crystal & symmetry & method & transverse acoustic velocity v$_{T}$ in polycrystalline form [km/s] & elastic Debye temperature θ$_{D}$ [K] \\
\hline
SrCa$_{3}$Pt$_{4}$Ga$_{2}$ & C2 & MACE-MPA-0 (machine-learned potential) & 2.016 & 238.1 \\
SrPbHf$_{2}$O$_{6}$ & Imm2 & PBEsol & 2.976 & 413.6 \\
Hg$_{2}$Zn$_{3}$S$_{4}$Se & Imm2 & PBEsol & 1.991 & 237.2 \\
Li$_{2}$TaNbO$_{6}$ & P1 & MACE-MPA-0 (machine-learned potential) & 2.607 & 369.7 \\
MgCd2Ge3As6 & C2 & PBEsol & 2.055 & 235.2 \\
ScAlB$_{4}$ & Pmmm & PET-OMAD-S (machine-learned potential) & 6.408 & 1010 \\
NiRhCo$_{8}$ & P4/m & SevenNet-0 (machine-learned potential) & 2.560 & 383.3 \\
W$_{6}$Al$_{2}$GaC$_{3}$ & Cm & SevenNet-0 (machine-learned potential) & 1.954 & 277.0 \\